DFT results

Cu solute at the (10-13)[1-210] symmetrical tilt grain boundary in hcp Ru, A = 0.67 nm² per solute / GGA-PBEsol (remark: only its sign in r2SCAN was checked against measurements) / Rice-Wang embrittlement energy per solute atom, signed negative for embrittlers and positive for cohesion enhancers, solute at its lowest-energy site on either fracture surface: -0.79 eV
S at the Σ7 twist grain boundary on the (111) plane of fcc Cu, A = 1.16 nm² per solute / GGA-PBEsol (remark: only its sign in r2SCAN was checked against measurements) / Δ(2γ_int) per solute atom in the Rice-Wang model, solute in the as-cleaved position (negative = embrittling): -0.87 eV